Task: estimate the MN15-L result for Hf3ZrSe5Te3 (P3m1).
Answer: density of states within about 0.4 eV of the Fermi energy 0.207 states/eV per atom

Task: estimate the PBEsol result for MgScCu (I4mm).
Answer: bulk resistivity at room temperature 19.0 μΩ cm

Task: estimate the r²SCAN+D3(BJ) result for YFI₂ (P6₃/mmc).
Answer: electron effective mass m* 0.75 m_0

Task: estimate the r2SCAN result for BS (P-3m1).
Answer: calculated minimum direct band gap 3.587 eV

Q: What does r²SCAN-L give for VCr₇ (I4/mmm)?
A: The enthalpy of formation is 0.03 eV atom⁻¹.

Task: estimate the LDA result for MgZrGa₆ (P4/mmm).
Answer: density of states within about 0.2 eV of the Fermi energy 0.363 states/eV per atom

Q: What does AFQMC give for GaAl₂BP₄ (Pm)?
A: The cohesive energy is 4.271 eV atom⁻¹.

Q: What does MACE-MPA-0+D3(BJ) (machine-learned potential) give for HfS (I4₁md)?
A: The minimum optical phonon frequency ω_min at the Γ point (imaginary modes negative) is 96.74 cm⁻¹.

Task: estimate the WC result for Ti₂NbSn (P4/mmm).
Answer: enthalpy of formation -0.33 eV atom⁻¹

Q: What does PBEsol give for ScCoIr₂B₂ (Cccm) ((010) plane strained biaxially by +2%, remaining dimensions unchanged)?
A: The calculated bandgap energy is 0.00 eV.

Q: What does PBEsol give for SrSn₄Se₃S₂ (Immm)?
A: The highest Gamma-point phonon wavenumber of the calculated cell is 223.4 cm⁻¹.

Task: estimate the PBEsol result for Sc₃PtRh₂Ga₃ (P-62m).
Answer: density of states within about 0.2 eV of the Fermi energy 0.678 states/eV per atom

Q: What does PBEsol give for MgCdHg2Se4 (Cm)?
A: The bulk modulus K is 50 GPa.

Q: What does optB86b-vdW give for FrCsAt₂ (P4/mmm)?
A: The average volume per atom is 50.9 Å^3/atom.

Task: estimate the PBEsol result for V2Mo (P-3m1).
Answer: density of states within about 0.2 eV of the Fermi energy 1.148 states/eV per atom, average Fermi velocity 3.422 10⁵ m/s, VRH shear modulus G 64.58 GPa, Hill Young's modulus EH 176.8 GPa, c11 306.9 GPa and c12 180.0 GPa

Task: estimate the HSE06 result for In4PSb3 (P3m1).
Answer: θD from elastic constants 220.6 K